First-principles data

SevenNet-0 (machine-learned potential) predicts that Ce2AsO2 [I4/mmm, no. 139] has a formation energy of -2.72 eV per atom.
r2SCAN gives TlKAs2F12 [P-1, no. 2] (remark: doubtful: it includes the strain energy of another functional's geometry) a formation energy of -2.49 eV per atom.